formula & space group & system & theory & remark & result \\
\hline
zinc telluride & - & Sb replacing Zn, M$_{tot}$ = 0 μ_B at q = +1, M$_{tot}$ = 1 μ_B at q = 0 & hybrid DFT (HSE06) & such energies were too low in their lab check & vertical emission energy if radiative (electron capture at charge +1) 0.13 eV; vertical photoionization energy (electron release from charge 0) 1.54 eV; vertical emission energy if radiative (hole capture at charge 0) 0.71 eV; vertical photoionization energy (hole release from charge +1) 2.12 eV \\
indium gallium zinc oxide & No. 10 & Li replacing Zn complexed with N replacing O, cation-ordered structure, O site coordinated by 2 Ga + 2 Zn, average distance 2.03 Å, total magnetic moment 0 μB for q = 0 and 1 μB for q = -1, metastable configuration for q = 0 & HISS & one charge is never the lowest (negative U); a lower electronic state was found; such values missed their lab check & vertical emission energy if radiative (electron capture at charge 0) 2.53 eV; vertical photoionization energy (hole release from charge 0) 1.51 eV \\
elemental silicon & - & substitutional Au dopant complexed with a substitutional S dopant, M$_{tot}$ = 2 μ_B at q = +1, M$_{tot}$ = 1 μ_B at q = 0 & hybrid DFT (HSE06) & the spin is unsure; such energies were too low in their lab check & vertical emission energy if radiative (electron capture at charge +1) 0.47 eV; vertical photoionization energy (electron release from charge 0) 0.79 eV; vertical emission energy if radiative (hole capture at charge 0) 0.35 eV; vertical photoionization energy (hole release from charge +1) 0.67 eV \\
wurtzite GaN & P63mc & Li on Ga's site next to Zn on Ga's site, net spin 2 μB at charge +1 and 1 μB at charge 0 & DD-r2SCAN & such values missed their lab check & vertical emission energy if radiative (electron capture at charge +1) 1.82 eV; vertical photoionization energy (hole release from charge +1) 1.87 eV \\
4H-SiC & P63mc & S on C's site next to a vacancy of Si, on the hexagonal site of C and the quasi-cubic site of Si, net spin 2 μB at charge 0 and 1 μB at charge -1 & DFT (r2SCAN) & the spin is unsure; such energies were too low in their lab check & vertical emission energy if radiative (electron capture at charge 0) 0.85 eV; vertical photoionization energy (electron release from charge -1) 1.41 eV; vertical emission energy if radiative (hole capture at charge -1) 1.20 eV; vertical photoionization energy (hole release from charge 0) 1.76 eV \\
HfZrO4 & Pc & Sc on Hf's site next to a vacancy of O, on the O site with 2 Hf + 2 Zr neighbours at a mean 2.19 Å, net spin 1 μB at charge 0 and 0 μB at charge -1, in a metastable form at charge 0 & DFT (r2SCAN) & such energies were too low in their lab check & vertical emission energy if radiative (electron capture at charge 0) 0.34 eV; vertical photoionization energy (electron release from charge -1) 2.02 eV \\
bixbyite diindium trioxide & No. 206 & Mn replacing In, at the In site with 6 O neighbors (average distance 2.18 Å), spin moment 3 μB in the +1 charge state and 4 μB in the 0 charge state, with the 0 charge state in a metastable structure & HISS & the host also self-traps holes; such values missed their lab check & vertical emission energy if radiative (hole capture at charge 0) 0.63 eV; vertical photoionization energy (hole release from charge +1) 3.46 eV \\
corundum (aluminum(III) oxide) & - & Li replacing Al, M$_{tot}$ = 1 μ_B at q = +1, M$_{tot}$ = 0 μ_B at q = 0 & HISS & such values missed their lab check & vertical emission energy if radiative (electron capture at charge +1) 6.42 eV; vertical photoionization energy (hole release from charge +1) 3.03 eV \\
beta-gallium sesquioxide & No. 12 & C replacing O complexed with interstitial H, at the O site with 3 Ga neighbors (average distance 1.91 Å), spin moment 0 μB in the +3 charge state and 1 μB in the +2 charge state, with the +3 charge state in a metastable structure & DD-r2SCAN & it has rearranged away from the named sites; one charge is never the lowest (negative U); the host also self-traps holes; such values missed their lab check & vertical emission energy if radiative (hole capture at charge +2) 0.83 eV; vertical photoionization energy (hole release from charge +3) 4.11 eV \\
cubic BAs & F-43m & Bi on B's site, net spin 1 μB at charge +1 and 0 μB at charge 0 & DFT (r2SCAN) & such energies were too low in their lab check & vertical emission energy if radiative (electron capture at charge +1) 0.56 eV; vertical photoionization energy (electron release from charge 0) 0.73 eV; vertical emission energy if radiative (hole capture at charge 0) 0.64 eV; vertical photoionization energy (hole release from charge +1) 0.82 eV \\
hexagonal lanthanum sesquioxide & - & vanadium replacing La, M$_{tot}$ = 2 μ_B at q = 0, M$_{tot}$ = 3 μ_B at q = -1 & hybrid DFT (HSE06) & the host also self-traps holes; such energies were too low in their lab check & vertical emission energy if radiative (hole capture at charge -1) 2.12 eV \\
gallium monoarsenide & - & Ga-on-As antisite complexed with the As vacancy, μ$_{tot}$(q = -2) = 1 μB, μ$_{tot}$(q = -3) = 0 μB, q = -2 in a metastable atomic configuration & hybrid DFT (HSE06) & one charge is never the lowest (negative U); the same atoms are lower as another defect; such energies were too low in their lab check & vertical emission energy if radiative (electron capture at charge -2) 0.16 eV; vertical photoionization energy (electron release from charge -3) 0.54 eV; vertical emission energy if radiative (hole capture at charge -3) 0.81 eV; vertical photoionization energy (hole release from charge -2) 1.19 eV \\